First-principles data

r2SCAN gives an O atom (bonded to 1 In, 1 Ga and 1 Zn; 2.43 Å from the defect) at an O vacancy holding one H (charge -1; as H on metal; the missing O was bonded to 2 In, 1 Ga and 1 Zn; nearest metals Zn at 2.1 Å, Ga at 2.2 Å, In at 2.6 Å, Ga at 3.2 Å and In at 3.2 Å) in low-density a-InGaZnO4 model with ρ = 4.75 g·cm⁻³ (remark: not checked against measurements; a learned potential made the glass; it may ionize in a larger cell; metals trap two of the electrons, and in HSE06 such forms are almost never as stable as charge +1; includes a lasting rearrangement of the glass; without the cell's charged background, about 0.2 eV higher per unit of positive charge; with the core hole its sign may differ) an O 1s binding energy shift without final-state effects, relative to the O average in the defect-free film of -0.32 eV and an O 1s binding energy shift without final-state effects, relative to the same atom in the absence of the defect of 0.26 eV.